First-principles data

HSE12s run on Hf4Zr4Ir4Co3Ni (P-43m) (remark: not the ground state) finished: net magnetic moment μ = 0.38 μB per atom
DFT (r2SCAN) run on MnAlSi (P4/nmm), (001) surface, 11.4 Å film finished: net magnetic moment μ = 0.78 μB per atom
DFT (PBEsol) run on CoPt2Ni3 (P-3m1) finished: net magnetic moment μ = 0.73 μB per atom
hybrid DFT (HSE06) run on Ba3MnN3 (P63/m) finished: net magnetic moment μ = 0.12 μB per atom
hybrid DFT (HSE06) run on Au₅Cr₃ (Cmmm) (remark: not the ground state) finished: net magnetic moment μ = 1.71 μB per atom
optPBE-vdW run on FePt4Pd4 (I4/mmm), (110) surface, 17.4 Å film finished: net magnetic moment μ = 0.58 μB per atom
hybrid DFT (HSE06) run on Co₂CuPt₂ (Imm2) finished: net magnetic moment μ = 0.92 μB per atom
DFT (r2SCAN) run on Ni4ZnO5, (001) film, about 7 Å thick ({110} on the underlying cubic axes) (remark: not the ground state) finished: net magnetic moment μ = 0.74 μB per atom
optB88-vdW run on WRh2Co (Ama2) finished: net magnetic moment μ = 0.14 μB per atom
hybrid DFT (HSE06) run on Co4Pt3Ni (Immm) finished: net magnetic moment μ = 1.28 μB per atom
LAK run on CuSiO3 (Pmma) (remark: not the ground state) finished: net magnetic moment μ = 0.20 μB per atom
DFT (r2SCAN) run on Nb₂O₈TiV (Cmmm), (100) slab, film 9.9 angstroms in thickness finished: net magnetic moment μ = 0.25 μB per atom
r²SCAN+rVV10 run on CrI₆LiRb₂ (P3̄m1), (101̄0) slab, film 20.5 angstroms in thickness finished: net magnetic moment μ = 0.30 μB per atom
mBEEF run on Cl₆Cs₂FeNa double perovskite (Fm3̄m), (110) slab, film 14.5 angstroms in thickness finished: net magnetic moment μ = 0.50 μB per atom
DFT (PBEsol) run on CoAg2Cu3 (P-3m1), (10-10) surface, 4.6 Å film finished: net magnetic moment μ = 0.30 μB per atom
optPBE-vdW run on Fe₇Ni₂, (0001)-oriented film, thickness ≈ 7 Å, indexed as {111} in the underlying cubic cell, Co substituted for the outermost Fe finished: net magnetic moment μ = 2.04 μB per atom
hybrid DFT (HSE06) run on Ca₂Co₂Mg (C2/m) finished: net magnetic moment μ = 0.64 μB per atom
DFT (LDA) run on S₂Se₂V₅ (C2/m), (001) slab, film 6.4 angstroms in thickness finished: net magnetic moment μ = 0.35 μB per atom
PBEsol+SOC run on GaMnNi₂ (I4/mmm), (100) slab, film 3.7 angstroms in thickness finished: net magnetic moment μ = 1.13 μB per atom
HISS run on F₆Mn₂Sr (P3̄1m), (101̄1) slab, film 3.5 angstroms in thickness finished: net magnetic moment μ = 1.11 μB per atom
DFT (PBEsol) run on TiRuCoGe (F-43m) finished: net magnetic moment μ = 0.25 μB per atom
GAM run on Ag₂CoCu₂ (I4/mmm), (101) slab, film 8.1 angstroms in thickness finished: net magnetic moment μ = 0.36 μB per atom
GAM run on CuNi₂Ru (R3m), (112̄0) slab, film 7.7 angstroms in thickness (remark: doubtful) finished: net magnetic moment μ = 0.61 μB per atom
rVV10 run on Br₆Li₂U (P3̄1c) (remark: not the ground state) finished: net magnetic moment μ = 0.22 μB per atom
DFT (r2SCAN) run on WIr, (110) film, about 8 Å thick ({100} on the underlying cubic axes), with Co for the outermost Ir finished: net magnetic moment μ = 0.36 μB per atom
DFT (r2SCAN) run on O₆Si₂V (C2/c), (001) slab, film 10.0 angstroms in thickness finished: net magnetic moment μ = 0.11 μB per atom
DFT (r2SCAN) run on CoNiPt₂ (R3̄m) finished: net magnetic moment μ = 0.84 μB per atom
DFT (LDA) run on Cl₃HMn (P1̄), 2D sheet, 2 ML (remark: not the ground state) finished: net magnetic moment μ = 1.00 μB per atom
DFT (LDA) run on Al₃MnNi₂ (P4/mmm), (110) slab, film 4.0 angstroms in thickness finished: net magnetic moment μ = 0.57 μB per atom
DFT (LDA) run on CoPtNi2Al4 (P4mm) finished: net magnetic moment μ = 0.04 μB per atom
r²SCAN+D3(BJ)-ATM run on CaIr2O6 (P-31m), (10-11) surface, 13.2 Å film (remark: doubtful) finished: net magnetic moment μ = 0.22 μB per atom
TASK run on AlCu₃Ti₂ (Cmmm) finished: net magnetic moment μ = 0.34 μB per atom